An O atom (bonded to 1 Ga and 2 Zn; 3.98 Å from the defect) at an O vacancy holding two H (charge +2; as one H on metal and a hydroxyl; the missing O was bonded to 1 Ga and 2 Zn; nearest metals Ga at 2.1 Å, Zn at 2.2 Å, Zn at 2.5 Å, Zn at 3.3 Å and Ga at 3.9 Å) in amorphous InGaZnO4 of low density (5.53 g/cm³) was studied in r²SCAN (remark: not checked against measurements; a learned potential made the glass; without the cell's charged background, about 0.2 eV higher per unit of positive charge; with the core hole its sign may differ), where its initial-state ΔBE(O 1s) vs. the O mean in the defect-free film equals 0.04 eV and its change in the atom's initial-state O 1s binding energy on introducing the defect equals 0.11 eV.